At the harmonic transition-state theory on optB88-vdW//rev-vdW-DF2 level, the dissociative step Si2H6* → 2 SiH3* on the Si-terminated Mo3Si(110) slab precovered to 5.9 I nm⁻² (slab area 1.35 × 10⁻¹⁴ cm² per cell) (remark: the same calculation in rev-vdW-DF2 missed its lab check on clean surfaces' barriers; an adsorbed state may be short-lived; the layer rearranges into a higher form than its reference, and a lower one may exist) shows a log10(k_rev/s⁻¹) at 300 °C, per site at unit coverages of 5.9.
According to harmonic transition-state theory on rev-vdW-DF2, the decomposition of surface-bound NH3 to surface-bound NH2 and H on Ir(211) with 9.1 coadsorbed NH per nm² (slab area 1.09 × 10⁻¹⁴ cm² per cell) (remark: this method missed its lab check on clean surfaces' barriers; the layer rearranges into a higher form than its reference, and a lower one may exist) has a log10(k_rev/s⁻¹) at 300 °C, per site at unit coverages of 5.2.